DFT results

## strontium lutetium oxide (Fd-3m)
r²SCAN results
largest ω_LO among the polar modes: 557 cm^-1